SiO2(101) (α-cristobalite, OCH3 coverage 4.9 nm⁻²), reaction SiMe3(NMe2) → SiMe3* + NMe2* (opening one of the surface's Si-O bonds; SiMe3(NMe2) = (dimethylamino)trimethylsilane), 1.63 nm² cell; optB88-vdW//r2SCAN+rVV10 (remark: r2SCAN+rVV10 missed its lab check on barriers; a lower path may exist); TS energy relative to separated reactants 2.55 eV